{"formula": "Ca2TiMnO6", "sg": "Fm-3m", "xc": "PBEsol", "remark": "not the ground state", "enthalpy of formation [eV atom⁻¹]": -2.80}